HSEsol gives Pt4Cu3Al3 (P3m1) a density of electronic states g(E) within roughly 0.2 eV on either side of the Fermi level of 0.290 states/eV per atom.
mBEEF gives a (100)-oriented TiNb2Ga2 surface (P4/mbm) (t_film = 13.6 Å) a density of electronic states g(E) within roughly 0.2 eV on either side of the Fermi level of 0.930 states/eV per atom.
PBEsol predicts that a (11-20)-oriented Co2PdNi4 surface (R3m) (t_film = 5.0 Å) has a density of electronic states g(E) within roughly 0.2 eV on either side of the Fermi level of 1.517 states/eV per atom, a spin polarization near the Fermi level of -76.15 % and a maximum local spin moment of 1.936 Bohr magnetons.
r²SCAN predicts that a (10-10)-oriented Ti6AuAs2 surface (P-62m) (t_film = 12.1 Å) has a density of electronic states g(E) within roughly 0.2 eV on either side of the Fermi level of 1.127 states/eV per atom.